DFT results

| crystal | symmetry | system | functional | remark | result |
|---|---|---|---|---|---|
| Si(100)-(2×1), with one H on each dimer atom | - | etch step (*Si)2(*SiH)SiH + HF(g) + H2O(g) → (*Si)2SiHF + *SiH2 + H2O(g) (HF breaking the Si-Si dimer bond, with H2O as the proton's relay), 1.18 nm² cell | RPBE//r2SCAN+rVV10 | r2SCAN+rVV10 missed its lab check on barriers | forward activation barrier starting from the adsorbed reactant 1.56 eV; apparent activation barrier relative to the separated reactants 1.35 eV; reverse barrier height referenced to the adsorbed products 2.04 eV |
| N(CH₃)₃(ads) on Pt(111) | - | - | optB88-vdW//rev-vdW-DF2 | the same calculation in rev-vdW-DF2 missed its lab check on binding energies | Gibbs adsorption energy within the harmonic approximation at 200 °C and 10 Pa -0.16 eV; Gibbs adsorption energy within the harmonic approximation at 300 °C and 10 Pa 0.09 eV; Gibbs adsorption energy within the harmonic approximation at 400 °C and 10 Pa 0.35 eV |
| 4L MoSe₂ (AbA/BcB/CbC/AcA) | - | sites labeled bottom to top, uppercase for anions and lowercase for cations | r2SCAN+rVV10 | not checked against measurements | valence-band maximum (VBM) at Γ vs. vacuum above the slab -5.208 eV; fraction of the VBM probability density in layer 1 from the bottom 9 %; fraction of the VBM probability density in layer 2 from the bottom 41 %; fraction of the VBM probability density in layer 3 from the bottom 41 %; fraction of the VBM probability density in layer 4 from the bottom 9 %; CBM energy at 0.56 of the distance from Γ to K, referenced to the top-surface vacuum level -4.083 eV |
| InAl₇N₈ | Cm | La on the In site, atomically ordered alloy | HSE06 | - | emission FWHM at room temperature for electron capture in charge state +1 0.58 eV |
| the aqueous reaction H2O + GeH(OH)(GeH3)2 → GeH4 + GeH(OH)2(GeH3) | - | undissociated molecules at 1 mol/L in pure water, no explicit solvent | ωB97M-V/C-PCM//B3LYP-D4 | checked against only a few measurements | reaction Gibbs energy Δ_rG at 25 °C -18.7 kJ/mol |
| (101)-oriented α-cristobalite SiO₂ with a single-silanol surface concentration of 4.9 × 10¹⁴ cm⁻² | - | C atom (in C16H42N4Zr; bonded to 3 H and C; one of 8 alike) of reacted Zr(NEt2)4 (turned into C16H42N4Zr (with H2 from the slab, on O)), adsorbed at an areal density of 0.61/nm² | PBEsol ΔSCF on r2SCAN+rVV10 geometries | its lab check passed, but had no case like this; other products may be lower | C 1s core ionization energy (relative to the vacuum level of the surface with no adsorbate, calibrated using one experimental peak) 290.66 eV |
| Pd₅InP | P4/mmm | cell and coordinates from the r²SCAN meta-GGA | PBEsol | - | areal ballistic conductance for transport normal to the (001) plane 0.298 ×10¹⁵ S/m²; areal ballistic conductance for transport normal to the (100) plane 0.212 ×10¹⁵ S/m²; areal ballistic conductance for transport normal to the (110) plane 0.224 ×10¹⁵ S/m²; areal ballistic conductance for transport normal to the (101) plane 0.238 ×10¹⁵ S/m²; areal ballistic conductance for transport normal to the (111) plane 0.234 ×10¹⁵ S/m² |
| dissociative attachment of a free electron to SnH₂I (gas phase, products SnHI⁻ and H) | - | - | r2SCAN-D4//ωB97X-D3(BJ) | not checked against measurements | thermodynamic energy threshold E_thr at 0 K 0.02 eV |
| Cl_Mo in Mo(111) (site depth 5.2 Å) | - | - | rev-vdW-DF2 | - | height h of Cl above the top atoms of the bare surface -5.41 Å; Δr(Cl) relative to the lattice site 0.41 Å; shortest Cl–Mo distance 2.45 Å; Bader charge on Cl -0.75 e; maximum atomic displacement d_max in the host 0.09 Å |
| pristine Ru(0001) | - | C atom (bonded to 2 H and 2 C; one of 2 alike) of intact adsorbed (benzene)(1,3-cyclohexadiene)ruthenium, adsorbed at an areal density of 0.99/nm² | PBEsol ΔSCF on r2SCAN+rVV10 geometries | not checked against measurements; partly dissociated, with a bond stretched by over 18%; at best metastable, as a reacted form is lower; the hole is probably overscreened in this small cell; a charge-transfer final state, so the main line may lie higher | core-level C 1s binding-energy shift (relative to C bonded to 2 H and 2 C in gaseous Ru(C6H6)(chd), after adding the adsorbate-free surface's work function) 0.29 eV |
| O-deficient, Y-doped monoclinic ZrO₂ (P21/c), 6.25% of cation sites holding Y and 1.56% of O sites empty for charge neutrality | - | +2% biaxial strain relative to the polar phase's (111) plane, lowest-energy orientation for this phase, one Zr₃₀Y₂O₆₃ SQS cell | r2SCAN+rVV10 | not checked against measurements | mean static dielectric constant at fixed strain 20.8; static ε_zz at fixed strain, z along the film normal, the long axis at about 55° and the twofold axis at about 55° to z, and z within the obtuse angle 21.3; average high-frequency dielectric constant ε_∞ 4.93; smallest eigenvalue of the static ε_r tensor at zero strain change 18.1; intermediate principal component of the static permittivity tensor (clamped) 21.8; maximum principal value of the clamped static dielectric tensor (constant strain) 22.3 |
| polar orthorhombic (Pca21) HfO2 with Sc on 6.25% of the cation sites, compensating vacancies on 1.56% of the O sites and uncompensated vacancies on 3.12% of the O sites | - | stress-free, one quasi-random Hf30Sc2O61 cell, uniform polarization reversal with oxygen crossing the cation planes, through Pbcm | r2SCAN+rVV10 | - | mean anion–cation relative displacement 0.714 Å; effective charge of an anion over its travel -2.04 e |